Formula, Symmetry, Method, Shear elastic modulus [GPa], Elastic modulus (E) [GPa]
Sr5LaO6, C2/m, r2SCAN, 59, 149